RPBE gives diffusion of the pair of substitutional S and a vacancy on Ru sites along the Σ7 (321)[-111] symmetric tilt grain boundary in CsCl-type RuAl (remark: not checked against measurements; the defect's lowest form includes an antisite, and might come apart) an energy of the defect at the boundary minus that of the same defect in bulk RuAl of -1.53 eV.